Calculated properties

Crystal & Symmetry & Theory & Nb root mean square displacement (1D RMSD) at 298 K [angstrom] & S root mean square displacement (1D RMSD) at 298 K [angstrom] \\
\hline
Nb21S8 & I4/m & r2SCAN & 0.065 & 0.067 \\